First-principles data

Crystal, Case, Functional, Remark, Result
"disordered RuO₂ layer on Ru(0001), with 3.8 OH per nm² (a model of ruthenium's native oxide)", "reaction O-H* + Ru(EtCp)2 → O-Ru(EtCp)* + EtCpH (Ru(EtCp)2 = bis(ethylcyclopentadienyl)ruthenium) at a full inhibitor layer of butanethiol (bound by BuSH + OH* → C4H9S* + H2O; 3.8 per nm²), less one molecule per cell,, 1.57 nm² periodic slab model", r2SCAN+rVV10, a spectator ligand has slipped on or left its metal; an unconfirmed saddle; one patch of a glass that a learned potential made; the reference layer relaxed to a lower form, Bader charge of the reacting H atom at the transition state 0.19 e; Bader charge of the reacting Ru atom at the transition state 0.89 e; Bader charge of the reacting C atom at the transition state -0.12 e
bare amorphous HfO2, "reaction [C6H5N]H* + Hf(NMe2)4 → [C6H5N]Hf(NMe2)3* + HNMe2 (Hf(NMe2)4 = tetrakis(dimethylamido)hafnium) at a full inhibitor layer of aniline (bound by aniline → C6H6N* + H*; 1.7 per nm²), 1.19 nm² cell", r2SCAN+rVV10, one patch of a glass that a learned potential made, Bader charge of the reacting H atom at the transition state 0.46 e; Bader charge of the reacting Hf atom at the transition state 2.46 e
bare W(110) surface, "reaction C6H6N* + NH3 → aniline + NH2* at a full inhibitor layer of aniline (bound by aniline → C6H6N* + ½ H2; 2.7 per nm²), 1.48 nm² periodic slab model", r2SCAN+rVV10, -, Bader charge of the reacting H atom at the transition state 0.51 e
a-Al₂O₃ with a surface OH coverage of 7.2 per nm², "reaction O-H* + MoO2(acac)2 → O-MoO2(acac)* + Hacac (MoO2(acac)2 = bis(acetylacetonato)dioxomolybdenum) at a full inhibitor layer of acetic acid (bound by AcOH + OH* → C2H3O2* + H2O; 5.4 per nm²), less one molecule per cell,, 1.11 nm² periodic slab model", r2SCAN+rVV10, "one patch of a glass that a learned potential made; the inhibitors move aside, over an unknown barrier; the reference layer relaxed to a lower form; the slab has a lower form", Bader charge of the reacting H atom at the transition state 0.65 e; Bader charge of the reacting Mo atom at the transition state 2.70 e
O-terminated TiN(111) with 1 ML O on the sites of the next N layer and H on 1/3 of the O atoms, "reaction O-H* + Hf(MeCp)2Me2 → O-Hf(MeCp)Me2* + MeCpH (Hf(MeCp)2Me2 = dimethylbis(methylcyclopentadienyl)hafnium), 1.62 nm² periodic slab model", r2SCAN+rVV10, an unconfirmed saddle, Bader charge of the reacting H atom at the transition state 0.10 e; Bader charge of the reacting Hf atom at the transition state 2.24 e
a-Si₃N₄ with an areal density of 4.3 per nm² for NH₂ and 4.3 per nm² for NH, "reaction N-H* + Co(iPr-amd)2 → N-Co(iPr-amd)* + HiPr-amd (Co(iPr-amd)2 = bis(N,N'-diisopropylacetamidinato)cobalt), 2.33 nm² periodic slab model", r2SCAN+rVV10, one patch of a glass that a learned potential made; the slab has a lower form, Bader charge of the reacting H atom at the transition state 0.50 e; Bader charge of the reacting Co atom at the transition state 1.22 e
hydroxylated monoclinic ZrO₂(1̄11) facet bearing 4.5 bridging OH groups per square nanometer, "reaction O-H* + HfCl4 → O-HfCl3* + HCl at a full inhibitor layer of acetic acid (bound by AcOH + OH* → C2H3O2* + H2O; 4.5 per nm²), less one molecule per cell,, 1.33 nm² periodic slab model", r2SCAN+rVV10, -, Bader charge of the reacting H atom at the transition state 0.38 e; Bader charge of the reacting Hf atom at the transition state 2.54 e; Bader charge of the reacting Cl atom at the transition state -0.36 e
amorphous MoO₃ with 4.1 OH/nm² (model of the native oxide on Mo), "reaction O-H* + MoCl5 → O-MoCl4* + HCl at a full inhibitor layer of bis(dimethylamino)dimethylsilane (bound by SiMe2(NMe2)2 + H* → SiC4H12N* + C2H7N; 2.0 per nm²), less one molecule per cell,, 1.46 nm² periodic slab model", r2SCAN+rVV10, one patch of a glass that a learned potential made; the reference layer relaxed to a lower form, Bader charge of the reacting H atom at the transition state 0.40 e; Bader charge of the reacting Mo atom at the transition state 2.21 e; Bader charge of the reacting Cl atom at the transition state -0.41 e
clean (100) surface of TiC, "reaction Hf(NMe2)4 → C8H23HfN4* + H* (by C-H scission; Hf(NMe2)4 = tetrakis(dimethylamido)hafnium) at a full inhibitor layer of butanethiol (bound by BuSH → C4H9S* + H*; 2.5 per nm²), 1.21 nm² periodic slab model", r2SCAN+rVV10, an unconfirmed saddle, Bader charge of the reacting H atom at the transition state 0.14 e
a-SiO₂ with a surface OH coverage of 4.1 per nm², "reaction O-H* + Mn(EtCp)2 → O-Mn(EtCp)* + EtCpH (Mn(EtCp)2 = bis(ethylcyclopentadienyl)manganese), 1.45 nm² periodic slab model", r2SCAN+rVV10, one patch of a glass that a learned potential made; the slab has a lower form, Bader charge of the reacting H atom at the transition state 0.47 e; Bader charge of the reacting Mn atom at the transition state 1.33 e